Computed values

formula, symmetry, system, theory, result
orthorhombic Ca2SnSb, "Amm2, no. 38", +0.8% biaxial strain in the (010) plane, PBEsol, lattice parameter along the a axis 4.256 Å; unit-cell parameter b 4.678 Å; lattice parameter c 11.74 Å; mass density 4.555 g/cm3; avg. NN distance rNN 3.114 Å; minimum first-shell distance around Ca 3.200 Å
monoclinic magnesium titanate (MgTiO3), "C2/c, no. 15", -, MACE-MPA-0 (machine-learned potential), lowest zone-center optical phonon frequency (negative if imaginary) 80.77 cm⁻¹